GeBi<sub>2</sub>Sb<sub>2</sub>S<sub>7</sub> (P3m1) by rev-vdW-DF2 => crystal density 5.464 g cm⁻³, mean nearest-neighbour distance 2.731 angstrom, unit-cell parameter a 3.948 angstrom, c-axis lattice parameter 21.58 angstrom, mean radius of the first coordination shell around the sulfur site 2.807 angstrom
B2 VRu by PET-OMat-S (machine-learned potential) (remark: without LO-TO splitting) => ω<sub>max</sub>(Γ) 95 cm^-1
HfZr2TiS8 (Amm2) by SevenNet-l3i5 (machine-learned potential) => cell volume per atom 23.8 A^3/atom
MoVS<sub>2</sub>Se<sub>2</sub> (P3m1), +2.4% biaxial strain in the (0001) plane, other dimensions held by PBE+D3(BJ) => highest spin magnetic moment among all atomic sites 0.764 Bohr magnetons, strain energy 14.29 meV/atom, direction-averaged in-plane stress σ<sub>ip</sub> (positive for tension) 5.100 GPa